compound & space group & theory & small-sphere absorption in water over the 400–700 nm range [μm²/μm³] & small-sphere absorption in water over the 700–1350 nm range [μm²/μm³] \\
\hline
ZrPd2Au & Pmmn & r2SCAN & 11 & 6.2 \\